Calculated properties

With HSE06 on r2SCAN geometries, we obtain for an O atom (neighbours Ga at 1.82 Å (which has 3 O), Zn at 1.89 Å (4 O), Zn at 1.97 Å (4 O); 3.32 Å from the defect) at an O vacancy (charge +1; the missing O was bonded to 2 In and 1 Ga; nearest metals In at 2.0 Å, Ga at 2.0 Å, In at 2.7 Å, Ga at 2.9 Å and Zn at 3.3 Å) in low-density a-InGaZnO4 (ρ = 5.53 g/cm³) (remark: not checked against measurements; a learned potential made the glass; this form is never the stable one in HSE06) a ¹⁷O isotropic hyperfine coupling constant of -34.4 MHz, a smallest-magnitude principal value of the ¹⁷O hyperfine tensor of -21.8 MHz, a ¹⁷O hyperfine principal value (intermediate in magnitude) of -22.3 MHz and an oxygen-17 principal hyperfine parameter A of largest magnitude of -59.2 MHz.

Calculations on SiMe2(OMe)2 adsorbed on α-cristobalite SiO2(101) with 4.9 single silanols per nm² (coverage 0.61 per nm², intact) with rev-vdW-DF2//r2SCAN+rVV10 (remark: the same calculation in r2SCAN+rVV10 missed its lab check) yield an Ead (negative values indicate attraction to the surface) of -0.97 eV.